Calculated properties

With DFT (r2SCAN), we obtain for Y₃AgZn₂(110) (P4/mmm) (7.5 Å thin film) an average nearest-neighbour interatomic distance of 3.033 Å, a film thickness t from the outermost nuclear positions of 5.060 Å and a shortest interatomic distance d_min of 2.974 Å.
With DFT (r2SCAN), we obtain for Ti₂WCu₄Al(100) (P2₁/m) (11.6 Å thin film) an average nearest-neighbour interatomic distance of 2.543 Å, a film thickness t from the outermost nuclear positions of 10.29 Å and a shortest interatomic distance d_min of 2.448 Å.
With hybrid DFT (HSE06), we obtain for In₆P₅As(100) (C2) (18.8 Å thin film) an average nearest-neighbour interatomic distance of 2.547 Å, a film thickness t from the outermost nuclear positions of 17.23 Å and a shortest interatomic distance d_min of 2.515 Å.
Calculations on ScZr₄N₄(001) (I4/m) (6.8 Å thin film) with DFT (r2SCAN) yield an average nearest-neighbour interatomic distance of 2.199 Å, a film thickness t from the outermost nuclear positions of 4.729 Å and a shortest interatomic distance d_min of 2.169 Å.
With DFT (PBEsol), we obtain for U₂SbAsSe₂(010) (P2₁/m) (6.0 Å thin film) an average nearest-neighbour interatomic distance of 2.806 Å, a film thickness t from the outermost nuclear positions of 4.303 Å and a shortest interatomic distance d_min of 2.738 Å.
Calculations on Mg₃Y₃AgZn₂(101̄0) (P6̄2m) (6.5 Å thin film) with DFT (r2SCAN) yield an average nearest-neighbour interatomic distance of 2.858 Å, a film thickness t from the outermost nuclear positions of 5.023 Å and a shortest interatomic distance d_min of 2.761 Å.
Calculations on a thin (112̄0)-oriented layer of In₄NP₃ (roughly 10 Å in thickness, outermost P sites occupied by As) with DFT (PBEsol) yield an average nearest-neighbour interatomic distance of 2.383 Å, a geometric thickness (center to center of the outermost atoms) of 9.081 Å and a substituent–host NN distance in the slab of 2.557 Å.
Calculations on the (11-20) surface of ZrNbCGe (P-3m1) (8.1 Å film) with DFT (r2SCAN) yield an average nearest-neighbour interatomic distance of 2.292 Å, a film thickness t from the outermost nuclear positions of 6.677 Å and a shortest interatomic distance d_min of 2.083 Å.
With DFT (r2SCAN), we obtain for the (110) surface of Ag3CuAl3 (I4mm) (10.5 Å film) an average nearest-neighbour interatomic distance of 2.664 Å, a film thickness t from the outermost nuclear positions of 8.682 Å and a shortest interatomic distance d_min of 2.421 Å.
With hybrid DFT (HSE06), we obtain for MgPb₂S₂Se(112̄0) (P3m1) (4.1 Å thin film) an average nearest-neighbour interatomic distance of 2.601 Å, a film thickness t from the outermost nuclear positions of 2.127 Å and a shortest interatomic distance d_min of 2.468 Å.
With DFT (r2SCAN), we obtain for Co₈Sn(101) (I4/mmm) (9.7 Å thin film) an average nearest-neighbour interatomic distance of 2.373 Å, a film thickness t from the outermost nuclear positions of 8.384 Å and a shortest interatomic distance d_min of 2.290 Å.
With DFT (r2SCAN), we obtain for the (110) surface of Pd2Au2Cu (C2/m) (7.1 Å film) an average nearest-neighbour interatomic distance of 2.609 Å, a film thickness t from the outermost nuclear positions of 6.237 Å and a shortest interatomic distance d_min of 2.557 Å.